crystal	system	theory	remark	surface excess stress parallel to the cell edge of length 5.27 Å (positive values indicate tension) [N/m]	surface stress f$_⊥$ (perpendicular to the 5.27 Å cell edge, positive for tension) [N/m]	magnitude of the surface shear stress along the 5.27 Å cell edge [N/m]
substrate-free Hf$_{0.5}$Zr$_{0.5}$O$_2$ film 8 cation layers thick, cut parallel to the (110) plane of the monoclinic P21/c crystal	Hf and Zr planes interleaved one by one, top and bottom faces each gaining 3 O as peroxide per 38 Å² cell	r²SCAN+rVV10	not checked against measurements	-2.69	-0.81	0.59